Formula	Method	Remark	Energy of adsorption from the free atom (negative for stable adsorption) [eV]
one Mn atom on the otherwise adsorbate-free, distorted (100) surface of cubic TaN	rev-vdW-DF2	the same calculation in r2SCAN+rVV10 missed its lab check on metal adatoms; a soft, vacancy-free slab, unlike the real crystal	-2.183